Computed values

According to r2SCAN+rVV10, HfO2 in the tetragonal P42/nmc structure with Al replacing 3.12% of the cations and H replacing 1.56% of the anions (stress-free, one quasi-random Hf31AlO63H cell) (remark: the tetragonal cell is distorted, and is tetragonal only on average) has a mass per unit volume of 10.282 g cm⁻³ and an effective IR-active phonon frequency of 259 cm⁻¹.
According to PBEsol, non-crystalline Co35Ti65 (melt-quenched, begun with parallel moments) (remark: a learned potential made the glass) has a gravimetric density of 6.09 g cm⁻³.
According to rev-vdW-DF2, solid C8H18Cl2N2Sb2 (SMILES CC(C)(C)[N]1[Sb]2([Cl])=[Sb]1([Cl])[N]2C(C)(C)C) (molecular crystal, space group P21/c, 12 formula units per primitive cell) (remark: the crystal's bond lengths may be wrong, to judge by measurements; the crystal's structure is less sure, from a coarse mesh) has a volumetric mass density of 2.180 g cm⁻³ and a unit-cell length along the unique axis of 14.364 angstrom.
At the r2SCAN+rVV10 level, Fe-substituted wurtzite GaN (4.17% cation-site substitution) (stress-free, one quasi-random Ga46Fe2N48 cell) shows a mass per unit volume of 6.096 g cm⁻³, an effective polar phonon frequency perpendicular to c of 554 cm⁻¹ and an effective frequency of polar phonons polarized along c of 531 cm⁻¹.
At the rev-vdW-DF2 level, solid Cr(C8H11N)(CO)3 (C8H11N has SMILES CN(C)c1ccccc1) (molecular crystal, space group P-1, 4 formula units per primitive cell) shows a volumetric mass density of 1.567 g cm⁻³ and a lowest non-acoustic phonon frequency at the Gamma point of 26 cm⁻¹.
According to PBEsol, randomly distributed substitutional Ag on W sites in W (Im-3m, No. 229) (12.0 per 100 lattice sites) has a mass per unit volume of 18.5 g cm⁻³ and a volumetric strain with respect to the ideal crystal with an equal number of sites (error bar of at least 0.5 percentage points) of 0.7 %.
According to PBEsol, randomly distributed substitutional Re on Ni sites in NiAl (Pm-3m, No. 221) (2.8 per 100 lattice sites, or 6% of the Ni sites) has a mass per unit volume of 6.49 g cm⁻³ and a volumetric strain with respect to the ideal crystal with an equal number of sites (error bar of at least 0.5 percentage points) of 1.8 %.
According to PBEsol, amorphous Ru54Al36O10 (melt-quenched) (remark: its elements have begun to separate, so it may depend on the cell's size; a learned potential made the glass) has a gravimetric density of 8.03 g cm⁻³.
At the PBEsol level, randomly distributed substitutional Ag on Ru sites in Ru (P6_3/mmc, No. 194) (12.0 per 100 lattice sites) shows a mass per unit volume of 12.5 g cm⁻³ and a volumetric strain with respect to the ideal crystal with an equal number of sites (error bar of at least 0.5 percentage points) of 2.6 %.
According to r2SCAN+rVV10, wurtzite-structure ZnO with 4.17% cation-site occupancy by yttrium and 2.08% charge-compensating metal-site vacancies (stress-free, one quasi-random Zn45Y2O48 cell) has a mass per unit volume of 5.703 g cm⁻³, an effective polar phonon frequency perpendicular to c of 376 cm⁻¹ and an effective frequency of polar phonons polarized along c of 362 cm⁻¹.
According to r2SCAN+rVV10, polar Pca2₁ Hf0.5Zr0.5O2 containing Na on 6.25% of cation sites together with compensating O-site vacancies on 4.69% of O sites (stress-free, one quasi-random Hf15Zr15Na2O61 cell) has a mass per unit volume of 7.817 g cm⁻³ and an effective IR-active phonon frequency of 267 cm⁻¹.